Crystal; Case; Method; C 1s XPS binding energy referred to the vacuum level of the surface before adsorption and calibrated to a single measured peak [eV]
Si(100)-(2×1), with one Cl on each dimer atom; C atom (bonded to 2 H, N and C) of intact adsorbed BuNH2, coverage 0.85 per nm²; HSE06 ΔSCF on r2SCAN+rVV10 geometries; 291.68